crystal	symmetry	theory	remark	enthalpy of formation [eV atom⁻¹]
W₂IrCu	I4/mmm, tetragonal	MACE-MPA-0 (machine-learned potential)	-	0.08
tribarium silicate	I4/mcm, tetragonal	LDA	doubtful: it includes the strain energy of another functional's geometry	-3.24
V2PtGa	P4/mmm	MS-PBEl	-	-0.52
Zr₂TiNi	P4mm, tetragonal	WC	doubtful: it includes the strain energy of another functional's geometry	-0.20